Computed values

[r²SCAN] RuAl2Ge [Cmcm], no spin: E_f = -0.37 eV per atom
[r²SCAN] Cd₆O₈Tc [#225]: E_f = -1.32 eV per atom